First-principles data

Within r²SCAN+SOC, triclinic ordered Zn0.75Cd0.25SbP (P1) is found to have a mixing enthalpy with respect to C2 CdSbP and C2 ZnSbP of 6.459 meV per atom.